First-principles data

When a Ga atom (bonded to 4 O at 1.83 to 1.92 Å) in low-density a-InGaZnO4 model with ρ = 5.53 g·cm⁻³ (defect-free quenched configuration #6) is calculated with HSE06 on r2SCAN geometries (remark: such values missed their lab check; a learned potential made the glass), the C_Q(⁷¹Ga) is 22.7 MHz.